Compound	Symmetry	Functional	E_form [eV atom⁻¹]
Ba2Ag2In3	C2/m	r2SCAN	-0.40
ZrCrCo₄	F4̄3m	r2SCAN	-0.11
Sc₂Nb	C2/m	r2SCAN	0.08
Rb2TlInCl4	P2/m	r2SCAN+rVV10	-1.66
Na₃Ce₂PaS₆	C2/m	r2SCAN	-1.95
La₃MnNi₈	R3m	r2SCAN	-0.23
Sr₂CrSbO₆	P2₁/c	r2SCAN+U	-2.62
C3H6Br2Cu2N6	P21/m	r2SCAN+rVV10	-0.26
Fe₃InSn₅	P6/mmm	r2SCAN	0.13
Ca₂Pd₄AuSn₃	P4̄m2	r2SCAN	-0.66
Ce₂BiCuS₅	Pnma	r2SCAN	-1.52
Al₂CrS₄	Fd3̄m	r2SCAN	-1.08